AlGe2Sb (I-42d), temperature: 300, mass of: Al, mass: 69.7 by Boltzmann equation in r2SCAN+rVV10, with Al's mass set to 69.7 -> share of the lattice thermal conductivity that is tunnelling between modes at 300 K by the Boltzmann equation in r2SCAN, with one element's mass changed 0.86 %, share of the heat-carrying phonons' scattering that is by four-phonon collisions at 300 K by the Boltzmann equation in r2SCAN, with one element's mass changed 9.0 %, free path beyond which half of the heat is carried at 300 K by the Boltzmann equation in r2SCAN, with one element's mass changed 207.6 nm, lattice thermal conductivity along a at 300 K by the Boltzmann equation in r2SCAN, with one element's mass changed 19.36 W/(m K), lattice thermal conductivity along b at 300 K by the Boltzmann equation in r2SCAN, with one element's mass changed 19.36 W/(m K), lattice thermal conductivity along c at 300 K by the Boltzmann equation in r2SCAN, with one element's mass changed 17.54 W/(m K)
rhombohedral Nb3TiO6 (R-3), temperature: 300, mass of: Ti, mass: 300.0 by Boltzmann equation in r2SCAN, with Ti's mass set to 300 -> share of the lattice thermal conductivity that is tunnelling between modes at 300 K by the Boltzmann equation in r2SCAN, with one element's mass changed 2.74 %, share of the heat-carrying phonons' scattering that is by four-phonon collisions at 300 K by the Boltzmann equation in r2SCAN, with one element's mass changed 3.4 %, free path beyond which half of the heat is carried at 300 K by the Boltzmann equation in r2SCAN, with one element's mass changed 201.3 nm, lattice thermal conductivity along a at 300 K by the Boltzmann equation in r2SCAN, with one element's mass changed 8.52 W/(m K), lattice thermal conductivity along b at 300 K by the Boltzmann equation in r2SCAN, with one element's mass changed 8.52 W/(m K), lattice thermal conductivity along c at 300 K by the Boltzmann equation in r2SCAN, with one element's mass changed 9.79 W/(m K)
La2Hf2O5S2 (I4/mmm), temperature: 300, mass of: O, mass: 128.0 by Boltzmann equation in r2SCAN, with O's mass set to 128 -> share of the lattice thermal conductivity that is tunnelling between modes at 300 K by the Boltzmann equation in r2SCAN, with one element's mass changed 3.63 %, share of the heat-carrying phonons' scattering that is by four-phonon collisions at 300 K by the Boltzmann equation in r2SCAN, with one element's mass changed 10.5 %, free path beyond which half of the heat is carried at 300 K by the Boltzmann equation in r2SCAN, with one element's mass changed 34.6 nm, lattice thermal conductivity along a at 300 K by the Boltzmann equation in r2SCAN, with one element's mass changed 7.65 W/(m K), lattice thermal conductivity along b at 300 K by the Boltzmann equation in r2SCAN, with one element's mass changed 7.65 W/(m K), lattice thermal conductivity along c at 300 K by the Boltzmann equation in r2SCAN, with one element's mass changed 2.94 W/(m K)
orthorhombic VMg2N3 (Cmc21), temperature: 300, mass of: Mg, mass: 112.5 by Boltzmann equation in r2SCAN, with Mg's mass set to 112.5 -> share of the lattice thermal conductivity that is tunnelling between modes at 300 K by the Boltzmann equation in r2SCAN, with one element's mass changed 0.93 %, share of the heat-carrying phonons' scattering that is by four-phonon collisions at 300 K by the Boltzmann equation in r2SCAN, with one element's mass changed 3.4 %, free path beyond which half of the heat is carried at 300 K by the Boltzmann equation in r2SCAN, with one element's mass changed 168.3 nm, lattice thermal conductivity along a at 300 K by the Boltzmann equation in r2SCAN, with one element's mass changed 17.04 W/(m K), lattice thermal conductivity along b at 300 K by the Boltzmann equation in r2SCAN, with one element's mass changed 19.09 W/(m K), lattice thermal conductivity along c at 300 K by the Boltzmann equation in r2SCAN, with one element's mass changed 19.47 W/(m K)
tetragonal CdHgMg2S4 (I-42m), temperature: 300, mass of: S, mass: 79.0 by Boltzmann equation in r2SCAN+rVV10, with S's mass set to 79 -> share of the lattice thermal conductivity that is tunnelling between modes at 300 K by the Boltzmann equation in r2SCAN, with one element's mass changed 5.00 %, share of the heat-carrying phonons' scattering that is by four-phonon collisions at 300 K by the Boltzmann equation in r2SCAN, with one element's mass changed 25.0 %, free path beyond which half of the heat is carried at 300 K by the Boltzmann equation in r2SCAN, with one element's mass changed 16.3 nm, lattice thermal conductivity along a at 300 K by the Boltzmann equation in r2SCAN, with one element's mass changed 2.89 W/(m K), lattice thermal conductivity along b at 300 K by the Boltzmann equation in r2SCAN, with one element's mass changed 2.89 W/(m K), lattice thermal conductivity along c at 300 K by the Boltzmann equation in r2SCAN, with one element's mass changed 1.60 W/(m K)
YZnPO (P4/nmm), temperature: 300, mass of: Y, mass: 138.9 by Boltzmann equation in r2SCAN, with Y's mass set to 138.9 -> share of the lattice thermal conductivity that is tunnelling between modes at 300 K by the Boltzmann equation in r2SCAN, with one element's mass changed 1.68 %, share of the heat-carrying phonons' scattering that is by four-phonon collisions at 300 K by the Boltzmann equation in r2SCAN, with one element's mass changed 8.3 %, free path beyond which half of the heat is carried at 300 K by the Boltzmann equation in r2SCAN, with one element's mass changed 21.8 nm, lattice thermal conductivity along a at 300 K by the Boltzmann equation in r2SCAN, with one element's mass changed 10.10 W/(m K), lattice thermal conductivity along b at 300 K by the Boltzmann equation in r2SCAN, with one element's mass changed 10.10 W/(m K), lattice thermal conductivity along c at 300 K by the Boltzmann equation in r2SCAN, with one element's mass changed 3.59 W/(m K)
monoclinic HgCu2SiTe3S (Cm), temperature: 300, mass of: Hg, mass: 65.4 by Boltzmann equation in r2SCAN, with Hg's mass set to 65.4 -> share of the lattice thermal conductivity that is tunnelling between modes at 300 K by the Boltzmann equation in r2SCAN, with one element's mass changed 6.26 %, share of the heat-carrying phonons' scattering that is by four-phonon collisions at 300 K by the Boltzmann equation in r2SCAN, with one element's mass changed 28.1 %, free path beyond which half of the heat is carried at 300 K by the Boltzmann equation in r2SCAN, with one element's mass changed 56.1 nm, lattice thermal conductivity along a at 300 K by the Boltzmann equation in r2SCAN, with one element's mass changed 1.48 W/(m K), lattice thermal conductivity along b at 300 K by the Boltzmann equation in r2SCAN, with one element's mass changed 1.80 W/(m K), lattice thermal conductivity along c at 300 K by the Boltzmann equation in r2SCAN, with one element's mass changed 1.40 W/(m K)
antiperovskite Ca3SnO (Pm-3m), temperature: 300, mass of: Sn, mass: 72.6 by Boltzmann equation in r2SCAN, with Sn's mass set to 72.6 -> share of the lattice thermal conductivity that is tunnelling between modes at 300 K by the Boltzmann equation in r2SCAN, with one element's mass changed 3.46 %, share of the heat-carrying phonons' scattering that is by four-phonon collisions at 300 K by the Boltzmann equation in r2SCAN, with one element's mass changed 12.1 %, free path beyond which half of the heat is carried at 300 K by the Boltzmann equation in r2SCAN, with one element's mass changed 14.2 nm, lattice thermal conductivity along a at 300 K by the Boltzmann equation in r2SCAN, with one element's mass changed 7.74 W/(m K), lattice thermal conductivity along b at 300 K by the Boltzmann equation in r2SCAN, with one element's mass changed 7.74 W/(m K), lattice thermal conductivity along c at 300 K by the Boltzmann equation in r2SCAN, with one element's mass changed 7.74 W/(m K)
monoclinic ZnSiAsP (Cc), temperature: 300, mass of: P, mass: 74.9 by Boltzmann equation in r2SCAN, with P's mass set to 74.9 -> share of the lattice thermal conductivity that is tunnelling between modes at 300 K by the Boltzmann equation in r2SCAN, with one element's mass changed 0.51 %, share of the heat-carrying phonons' scattering that is by four-phonon collisions at 300 K by the Boltzmann equation in r2SCAN, with one element's mass changed 7.8 %, free path beyond which half of the heat is carried at 300 K by the Boltzmann equation in r2SCAN, with one element's mass changed 267.9 nm, lattice thermal conductivity along a at 300 K by the Boltzmann equation in r2SCAN, with one element's mass changed 24.80 W/(m K), lattice thermal conductivity along b at 300 K by the Boltzmann equation in r2SCAN, with one element's mass changed 23.77 W/(m K), lattice thermal conductivity along c at 300 K by the Boltzmann equation in r2SCAN, with one element's mass changed 24.71 W/(m K)
BiGa2S4 (P4/nnc), temperature: 300, grain: 20, mass of: Bi, mass: 121.8 by Boltzmann equation in r2SCAN+rVV10, with Bi's mass set to 121.8 -> share of the lattice thermal conductivity that is tunnelling between modes at 300 K by the Boltzmann equation in r2SCAN, with one element's mass changed 4.28 %, share of the heat-carrying phonons' scattering that is by four-phonon collisions at 300 K by the Boltzmann equation in r2SCAN, with one element's mass changed 7.3 %, free path beyond which half of the heat is carried at 300 K by the Boltzmann equation in r2SCAN, with one element's mass changed 56.3 nm, lattice thermal conductivity along a at 300 K by the Boltzmann equation in r2SCAN, with one element's mass changed 3.86 W/(m K), lattice thermal conductivity along b at 300 K by the Boltzmann equation in r2SCAN, with one element's mass changed 3.86 W/(m K), lattice thermal conductivity along c at 300 K by the Boltzmann equation in r2SCAN, with one element's mass changed 7.34 W/(m K)
HfSeS (P3m1), temperature: 300, mass of: Hf, mass: 118.7 by Boltzmann equation in r2SCAN+rVV10, with Hf's mass set to 118.7 -> share of the lattice thermal conductivity that is tunnelling between modes at 300 K by the Boltzmann equation in r2SCAN, with one element's mass changed 0.54 %, share of the heat-carrying phonons' scattering that is by four-phonon collisions at 300 K by the Boltzmann equation in r2SCAN, with one element's mass changed 6.8 %, free path beyond which half of the heat is carried at 300 K by the Boltzmann equation in r2SCAN, with one element's mass changed 63.0 nm, lattice thermal conductivity along a at 300 K by the Boltzmann equation in r2SCAN, with one element's mass changed 14.90 W/(m K), lattice thermal conductivity along b at 300 K by the Boltzmann equation in r2SCAN, with one element's mass changed 14.90 W/(m K), lattice thermal conductivity along c at 300 K by the Boltzmann equation in r2SCAN, with one element's mass changed 2.56 W/(m K)
Nd2GeBr2 (P-3m1), temperature: 300, mass of: Nd, mass: 40.1 by Boltzmann equation in r2SCAN+rVV10, with Nd's mass set to 40.1 -> share of the lattice thermal conductivity that is tunnelling between modes at 300 K by the Boltzmann equation in r2SCAN, with one element's mass changed 2.05 %, share of the heat-carrying phonons' scattering that is by four-phonon collisions at 300 K by the Boltzmann equation in r2SCAN, with one element's mass changed 6.3 %, free path beyond which half of the heat is carried at 300 K by the Boltzmann equation in r2SCAN, with one element's mass changed 42.6 nm, lattice thermal conductivity along a at 300 K by the Boltzmann equation in r2SCAN, with one element's mass changed 6.38 W/(m K), lattice thermal conductivity along b at 300 K by the Boltzmann equation in r2SCAN, with one element's mass changed 6.38 W/(m K), lattice thermal conductivity along c at 300 K by the Boltzmann equation in r2SCAN, with one element's mass changed 0.97 W/(m K)
monoclinic calcium monoaluminate (CaAl2O4) (P21/m), temperature: 300, mass of: Ca, mass: 10.0 by Boltzmann equation in r2SCAN, with Ca's mass set to 10 -> share of the lattice thermal conductivity that is tunnelling between modes at 300 K by the Boltzmann equation in r2SCAN, with one element's mass changed 2.16 %, share of the heat-carrying phonons' scattering that is by four-phonon collisions at 300 K by the Boltzmann equation in r2SCAN, with one element's mass changed 3.1 %, free path beyond which half of the heat is carried at 300 K by the Boltzmann equation in r2SCAN, with one element's mass changed 51.0 nm, lattice thermal conductivity along a at 300 K by the Boltzmann equation in r2SCAN, with one element's mass changed 38.73 W/(m K), lattice thermal conductivity along b at 300 K by the Boltzmann equation in r2SCAN, with one element's mass changed 22.97 W/(m K), lattice thermal conductivity along c at 300 K by the Boltzmann equation in r2SCAN, with one element's mass changed 16.17 W/(m K)
ZnIn2SnP4 (I-42m), temperature: 300, mass of: P, mass: 75.0 by Boltzmann equation in r2SCAN, with P's mass set to 75 -> share of the lattice thermal conductivity that is tunnelling between modes at 300 K by the Boltzmann equation in r2SCAN, with one element's mass changed 0.70 %, share of the heat-carrying phonons' scattering that is by four-phonon collisions at 300 K by the Boltzmann equation in r2SCAN, with one element's mass changed 9.4 %, free path beyond which half of the heat is carried at 300 K by the Boltzmann equation in r2SCAN, with one element's mass changed 307.4 nm, lattice thermal conductivity along a at 300 K by the Boltzmann equation in r2SCAN, with one element's mass changed 20.99 W/(m K), lattice thermal conductivity along b at 300 K by the Boltzmann equation in r2SCAN, with one element's mass changed 20.99 W/(m K), lattice thermal conductivity along c at 300 K by the Boltzmann equation in r2SCAN, with one element's mass changed 21.21 W/(m K)
rock-salt magnesium monosulfide (Fm-3m), temperature: 300, mass of: S, mass: 79.0 by Boltzmann equation in r2SCAN, with S's mass set to 79 -> share of the lattice thermal conductivity that is tunnelling between modes at 300 K by the Boltzmann equation in r2SCAN, with one element's mass changed 0.68 %, share of the heat-carrying phonons' scattering that is by four-phonon collisions at 300 K by the Boltzmann equation in r2SCAN, with one element's mass changed 18.1 %, free path beyond which half of the heat is carried at 300 K by the Boltzmann equation in r2SCAN, with one element's mass changed 71.5 nm, lattice thermal conductivity along a at 300 K by the Boltzmann equation in r2SCAN, with one element's mass changed 15.97 W/(m K), lattice thermal conductivity along b at 300 K by the Boltzmann equation in r2SCAN, with one element's mass changed 15.97 W/(m K), lattice thermal conductivity along c at 300 K by the Boltzmann equation in r2SCAN, with one element's mass changed 15.97 W/(m K)
AgZn2AlTe4 (I-42m), temperature: 300, mass of: Ag, mass: 65.4 by Boltzmann equation in r2SCAN, with Ag's mass set to 65.4 -> share of the lattice thermal conductivity that is tunnelling between modes at 300 K by the Boltzmann equation in r2SCAN, with one element's mass changed 1.34 %, share of the heat-carrying phonons' scattering that is by four-phonon collisions at 300 K by the Boltzmann equation in r2SCAN, with one element's mass changed 21.5 %, free path beyond which half of the heat is carried at 300 K by the Boltzmann equation in r2SCAN, with one element's mass changed 159.3 nm, lattice thermal conductivity along a at 300 K by the Boltzmann equation in r2SCAN, with one element's mass changed 6.07 W/(m K), lattice thermal conductivity along b at 300 K by the Boltzmann equation in r2SCAN, with one element's mass changed 6.07 W/(m K), lattice thermal conductivity along c at 300 K by the Boltzmann equation in r2SCAN, with one element's mass changed 5.72 W/(m K)
Nd2GeI2 (P-3m1), temperature: 300, mass of: I, mass: 79.9 by Boltzmann equation in r2SCAN+rVV10, with I's mass set to 79.9 -> share of the lattice thermal conductivity that is tunnelling between modes at 300 K by the Boltzmann equation in r2SCAN, with one element's mass changed 0.93 %, share of the heat-carrying phonons' scattering that is by four-phonon collisions at 300 K by the Boltzmann equation in r2SCAN, with one element's mass changed 9.7 %, free path beyond which half of the heat is carried at 300 K by the Boltzmann equation in r2SCAN, with one element's mass changed 38.3 nm, lattice thermal conductivity along a at 300 K by the Boltzmann equation in r2SCAN, with one element's mass changed 7.46 W/(m K), lattice thermal conductivity along b at 300 K by the Boltzmann equation in r2SCAN, with one element's mass changed 7.46 W/(m K), lattice thermal conductivity along c at 300 K by the Boltzmann equation in r2SCAN, with one element's mass changed 1.00 W/(m K)
tetragonal ordered BeTe0.5S0.5 (I-42d), temperature: 300, mass of: S, mass: 79.0 by Boltzmann equation in r2SCAN+rVV10, with S's mass set to 79 -> share of the lattice thermal conductivity that is tunnelling between modes at 300 K by the Boltzmann equation in r2SCAN, with one element's mass changed 0.44 %, share of the heat-carrying phonons' scattering that is by four-phonon collisions at 300 K by the Boltzmann equation in r2SCAN, with one element's mass changed 7.4 %, free path beyond which half of the heat is carried at 300 K by the Boltzmann equation in r2SCAN, with one element's mass changed 158.9 nm, lattice thermal conductivity along a at 300 K by the Boltzmann equation in r2SCAN, with one element's mass changed 46.00 W/(m K), lattice thermal conductivity along b at 300 K by the Boltzmann equation in r2SCAN, with one element's mass changed 46.00 W/(m K), lattice thermal conductivity along c at 300 K by the Boltzmann equation in r2SCAN, with one element's mass changed 48.74 W/(m K)
AgCuAl2S4 (I-42m), temperature: 300, mass of: Al, mass: 85.7 by Boltzmann equation in r2SCAN+rVV10, with Al's mass set to 85.7 -> share of the lattice thermal conductivity that is tunnelling between modes at 300 K by the Boltzmann equation in r2SCAN, with one element's mass changed 4.54 %, share of the heat-carrying phonons' scattering that is by four-phonon collisions at 300 K by the Boltzmann equation in r2SCAN, with one element's mass changed 21.9 %, free path beyond which half of the heat is carried at 300 K by the Boltzmann equation in r2SCAN, with one element's mass changed 38.3 nm, lattice thermal conductivity along a at 300 K by the Boltzmann equation in r2SCAN, with one element's mass changed 3.46 W/(m K), lattice thermal conductivity along b at 300 K by the Boltzmann equation in r2SCAN, with one element's mass changed 3.46 W/(m K), lattice thermal conductivity along c at 300 K by the Boltzmann equation in r2SCAN, with one element's mass changed 2.11 W/(m K)
tetragonal Be4CdTe5 (I-4), temperature: 300, mass of: Cd, mass: 24.3 by Boltzmann equation in r2SCAN+rVV10, with Cd's mass set to 24.3 -> share of the lattice thermal conductivity that is tunnelling between modes at 300 K by the Boltzmann equation in r2SCAN, with one element's mass changed 0.44 %, share of the heat-carrying phonons' scattering that is by four-phonon collisions at 300 K by the Boltzmann equation in r2SCAN, with one element's mass changed 10.4 %, free path beyond which half of the heat is carried at 300 K by the Boltzmann equation in r2SCAN, with one element's mass changed 129.8 nm, lattice thermal conductivity along a at 300 K by the Boltzmann equation in r2SCAN, with one element's mass changed 22.78 W/(m K), lattice thermal conductivity along b at 300 K by the Boltzmann equation in r2SCAN, with one element's mass changed 22.78 W/(m K), lattice thermal conductivity along c at 300 K by the Boltzmann equation in r2SCAN, with one element's mass changed 22.29 W/(m K)
monoclinic Al2Si2O7 (C2/c), temperature: 300, mass of: Al, mass: 300.0 by Boltzmann equation in r2SCAN, with Al's mass set to 300 -> share of the lattice thermal conductivity that is tunnelling between modes at 300 K by the Boltzmann equation in r2SCAN, with one element's mass changed 1.31 %, share of the heat-carrying phonons' scattering that is by four-phonon collisions at 300 K by the Boltzmann equation in r2SCAN, with one element's mass changed 4.4 %, free path beyond which half of the heat is carried at 300 K by the Boltzmann equation in r2SCAN, with one element's mass changed 253.7 nm, lattice thermal conductivity along a at 300 K by the Boltzmann equation in r2SCAN, with one element's mass changed 15.19 W/(m K), lattice thermal conductivity along b at 300 K by the Boltzmann equation in r2SCAN, with one element's mass changed 16.67 W/(m K), lattice thermal conductivity along c at 300 K by the Boltzmann equation in r2SCAN, with one element's mass changed 17.99 W/(m K)
stannite Cu2ZnSiTe4 (I-42m), temperature: 300, grain: 20, mass of: Te, mass: 31.0 by Boltzmann equation in r2SCAN, with Te's mass set to 31 -> share of the lattice thermal conductivity that is tunnelling between modes at 300 K by the Boltzmann equation in r2SCAN, with one element's mass changed 1.12 %, share of the heat-carrying phonons' scattering that is by four-phonon collisions at 300 K by the Boltzmann equation in r2SCAN, with one element's mass changed 17.8 %, free path beyond which half of the heat is carried at 300 K by the Boltzmann equation in r2SCAN, with one element's mass changed 233.9 nm, lattice thermal conductivity along a at 300 K by the Boltzmann equation in r2SCAN, with one element's mass changed 10.78 W/(m K), lattice thermal conductivity along b at 300 K by the Boltzmann equation in r2SCAN, with one element's mass changed 10.78 W/(m K), lattice thermal conductivity along c at 300 K by the Boltzmann equation in r2SCAN, with one element's mass changed 8.81 W/(m K)
orthorhombic SnMgAsP (I212121), temperature: 300, mass of: P, mass: 74.9 by Boltzmann equation in r2SCAN, with P's mass set to 74.9 -> share of the lattice thermal conductivity that is tunnelling between modes at 300 K by the Boltzmann equation in r2SCAN, with one element's mass changed 0.59 %, share of the heat-carrying phonons' scattering that is by four-phonon collisions at 300 K by the Boltzmann equation in r2SCAN, with one element's mass changed 9.2 %, free path beyond which half of the heat is carried at 300 K by the Boltzmann equation in r2SCAN, with one element's mass changed 245.6 nm, lattice thermal conductivity along a at 300 K by the Boltzmann equation in r2SCAN, with one element's mass changed 14.26 W/(m K), lattice thermal conductivity along b at 300 K by the Boltzmann equation in r2SCAN, with one element's mass changed 15.07 W/(m K), lattice thermal conductivity along c at 300 K by the Boltzmann equation in r2SCAN, with one element's mass changed 15.89 W/(m K)
Na4GeO4 (P-1), temperature: 300, grain: 20, mass of: Na, mass: 133.0 by Boltzmann equation in r2SCAN, with Na's mass set to 133 -> share of the lattice thermal conductivity that is tunnelling between modes at 300 K by the Boltzmann equation in r2SCAN, with one element's mass changed 12.13 %, share of the heat-carrying phonons' scattering that is by four-phonon collisions at 300 K by the Boltzmann equation in r2SCAN, with one element's mass changed 10.4 %, free path beyond which half of the heat is carried at 300 K by the Boltzmann equation in r2SCAN, with one element's mass changed 28.8 nm, lattice thermal conductivity along a at 300 K by the Boltzmann equation in r2SCAN, with one element's mass changed 1.99 W/(m K), lattice thermal conductivity along b at 300 K by the Boltzmann equation in r2SCAN, with one element's mass changed 2.06 W/(m K), lattice thermal conductivity along c at 300 K by the Boltzmann equation in r2SCAN, with one element's mass changed 2.04 W/(m K)